Formula  Symmetry  System  Theory  Remark  Result
NdCoGa  Pnma  -  r2SCAN meta-GGA  -  ΔE$_f$ -0.39 eV atom⁻¹
NbGaGe  Cmcm  (010) surface  r2SCAN meta-GGA  on (010), next to Ge and Nb  r²SCAN barrier height ΔE‡ for dissociating adsorbed N$_2$ 3.19 eV; r2SCAN N$_2$(g) dissociative chemisorption barrier 2.84 eV; final-state energy for N$_2$ dissociation onto adjacent sites (r2SCAN) 1.56 eV; transition-state energy E$_{TS}$ for dissociative adsorption of N$_2$ (r²SCAN) 2.844 eV
(010)-oriented Co2Si-type dinickel germanide surface  -  -  the study of adsorption in the RPA (on RPBE's orbitals and structures)  -  ΔE$_{RPA}$(top − best non-top site) for CO 0.05 eV
YPdZn  P-62m  interstitial H  r2SCAN meta-GGA  -  E$_b$ of one added H atom 0.32 eV; lattice volume expansion due to a single hydrogen interstitial 3.7 Å^3; ΔM$_{tot}$ of the cell on adding one H atom 0.00 μ_B
(110)-oriented Ti$_3$Ga$_2$N surface  P4$_1$32  -  r2SCAN meta-GGA  -  vacuum work function 4.04 eV
(132)-oriented Ti$_7$Ta$_8$SnC$_{16}$ surface  P$\bar{1}$  -  r2SCAN meta-GGA  -  vacuum work function 3.84 eV
Pb2SiS6  Ibam  -  r²SCAN+rVV10  -  net magnetization 0.00 μB/atom
GaMoO$_2$  P2/c  -  r²SCAN+rVV10  -  V/N 11.3 Å3/atom
PdCd$_8$Zn$_7$Sn$_{16}$Sb$_{32}$  P$\bar{4}$  -  r²SCAN+rVV10  -  V/N 32.6 Å3/atom
NiRu$_5$  P$\bar{6}$2m  He in an interstitial position  r2SCAN meta-GGA  -  ΔM$_{tot}$ of the cell on adding one He atom 0.00 μ_B
Mg$_2$CdS$_3$  Fdd2  -  r²SCAN+rVV10  -  bulk modulus B$_0$ 61 GPa
YZn$_3$P$_3$  P6$_3$/mmc  -  an optimally tuned hybrid with spin-orbit coupling  -  calculated band gap 0.76 eV
Ge$_3$Sb$_2$O$_9$  P6$_3$/m  -  HSE06 hybrid DFT  -  calculated band gap 4.47 eV
V$_{72}$AlGe$_{23}$N$_{24}$  Fmm2  -  r2SCAN meta-GGA  the magnetic order is undecided  maximum local moment m$_{max}$ 0.60 μ_B; saturation magnetisation μ_0M_s 0.01 T; magnitude of the spin polarization at the Fermi level 2 %
Zr2TiO6  P42/mnm  Rh on Ti's site  r²SCAN, against HSE06's band edges  -  donor ionization energy 3.04 eV; acceptor level above the VBM 1.76 eV; deepest defect transition level, from the nearer of the VBM and CBM 1.76 eV
(100)-oriented BiPdSe surface  P2$_1$3  -  RPBE  -  vacuum work function 4.37 eV